formula  symmetry  method  remark  result  lab value
W$_{3}$V$_{4}$Nb$_{2}$  P$\bar{3}$m1  r2SCAN meta-GGA  -  unscreened free-carrier plasma energy ħω_p 6.37 eV; smallest eigenvalue of the unscreened plasma frequency tensor 6.13 eV; energy of the lowest-lying plasmon 11.08 eV; −ε′/ε″ (633 nm) 0.05; solar absorptance of an opaque sample 35 %; luminous transmittance of a 10 nm thick film 18 %  -
BaGeSi  P2$_{1}$3  r2SCAN meta-GGA  -  energy above hull (E$_{hull}$) 46 meV/atom; cohesive energy 4.03 eV per atom; density ρ 4.94 g/cm^3  -
HfPbTl$_{2}$Te$_{4}$  C2/c  r²SCAN+rVV10  -  5d orbital population per Hf atom (occupied states) 2.7; 5s orbital population per Te atom (occupied states) 1.7; occupied Te 5s band center relative to the valence band maximum -11.49 eV; 5p orbital population per Te atom (occupied states) 4.4; occupied Te 5p band center relative to the valence band maximum -2.86 eV  -
GaFe$_{2}$Ca  Pmma  r²SCAN with spin–orbit coupling  -  magnetization due to electron spin 0.75 T  -
GdHg3  P63/mmc  r2SCAN meta-GGA  -  Im ε$_{inter}$ at ħω = 0.5 eV 120; Im ε$_{inter}$ at ħω = 0.75 eV 60; Im ε$_{inter}$ at ħω = 1 eV 46; Im ε$_{inter}$ at ħω = 1.25 eV 29; Im ε$_{inter}$ at ħω = 1.5 eV 23; Im ε$_{inter}$ at ħω = 2 eV 14  -
Ni$_{2}$ZnTeO$_{6}$  Pnnm  r²SCAN+U  -  bulk modulus 169 GPa  -
NpKRbF$_{6}$  P$\bar{3}$1c  r2SCAN meta-GGA  -  cell volume per atom 22.0 Å3/atom  -
NbRbB$_{2}$O$_{6}$  Pmn2$_{1}$  r²SCAN shifted to the HSE06 gap  -  refractive index along the a axis at 589 nm 1.78; refractive index along the b axis at 589 nm 1.81; c-axis refractive index at 589 nm 1.79  NbRbB2O6 (phase not stated): refractive index = 1.802 (at 589 nm, greatest principal value), refractive index = 1.777 (at 589 nm, middle principal value)
Fe3PtSb8  P2/m  r2SCAN meta-GGA  -  average QTAIM charge of Fe 0.07 e; average QTAIM charge of Pt -0.87 e; average QTAIM charge of Sb 0.08 e  -
AlCuHf$_{4}$N$_{2}$  P$\bar{6}$m2  r2SCAN meta-GGA  -  Fermi-level density of states 0.39 per eV per atom  -
La$_{8}$P$_{3}$Se$_{4}$F  R$\bar{3}$m  r²SCAN+rVV10  -  ω$_{p}$ 2.81 eV; Fermi velocity v$_{F}$ (rms) 4.18 ×10⁵ m/s; λ × ρ$_{0}$ 28.0 ×10⁻¹⁶ Ω m²; ω$_{p}$,min 2.74 eV; highest plasma frequency ω$_{p}$ in any direction 2.95 eV; resistivity × MFP along the best axis 25.3 ×10⁻¹⁶ Ω m²  -
Cr$_{2}$Y$_{2}$Si$_{2}$C  C2/m  r2SCAN meta-GGA  -  stiffness coefficient c$_{11}$ 216 GPa; stiffness coefficient c$_{12}$ 50.6 GPa; stiffness coefficient c$_{13}$ 57.0 GPa; stiffness coefficient c$_{22}$ 168 GPa; stiffness coefficient c$_{23}$ 74.8 GPa; stiffness coefficient c$_{33}$ 204 GPa  -
Co$_{2}$TiZr  Fm$\bar{3}$m  r2SCAN meta-GGA  -  color coordinate L* 75; color coordinate a* 2; CIELAB b* -3; metric chroma C*$_{ab}$ 3  -
L21 AlCuAu$_{2}$  -  r2SCAN meta-GGA  -  average QTAIM charge of Au -1.13 e; average QTAIM charge of Cu 0.32 e; average QTAIM charge of Al 1.94 e  -
Ir$_{2}$BaAsP  I4mm  r2SCAN meta-GGA  -  cell volume per atom 20.8 Å3/atom  -
NpCl6  R-3  r²SCAN+rVV10  -  total magnetic moment per atom 0.00 μB per atom  -
Mg$_{2}$La$_{3}$  I4/mmm  r2SCAN meta-GGA  -  ΔH$_{f}$ -0.09 eV per atom  -
CuRb$_{2}$Cl$_{5}$  I4mm  r²SCAN+rVV10  -  m$_{e}$* (∥ ab) 5.2 m₀  -
Ni$_{2}$Th$_{2}$Te  C2/m  r2SCAN meta-GGA  -  absorptive part ε$_{2}$ of the interband dielectric function averaged from 800 to 2500 nm 29  -
PuIn$_{2}$AuO$_{8}$  C2/m  r²SCAN+U  -  cell volume per atom 13.4 Å3/atom  -
Ca3Mn2O7  Cmc21  r²SCAN+U  -  electron band mass 0.53 m₀  -
In$_{3}$RhMg$_{2}$  Pmma  r2SCAN meta-GGA  metallic, and in good metals electrons carry most of the heat  bulk-to-shear modulus ratio 2.91; longitudinal sound velocity v$_{L}$ 3.68 km/s; speed of sound (transverse waves) 1.78 km/s; mean acoustic wave velocity 2.01 km/s; Θ$_{D}$ 216 K; κ$_{L}$,min 0.53 W m⁻¹ K⁻¹  -
Au$_{2}$CdBr$_{4}$  I$\bar{4}$2m  r²SCAN+rVV10  -  calculated smallest direct gap 0.80 eV; calculated electronic band gap E$_{g}$ with SOC included 0.65 eV  -
NpCl$_{4}$  C2/m  r²SCAN+rVV10  -  energy above hull (E$_{hull}$) 9 meV/atom; cohesive energy 4.21 eV per atom; density ρ 4.71 g/cm^3; formation energy with SOC -2.171 eV per atom  NpCl4 (I41/amd): formation enthalpy = -236 kcal/mol (298 K); NpCl4 (ThCl4 type, body-centred tetragonal, I41/amd): density = 4.92 g/cm³ (X-ray density, X-ray diffraction)